DFT results

rhombohedral YZnNS (#166) / r²SCAN+D3(BJ) / hole effective mass (harmonic mean over directions) 0.428 m0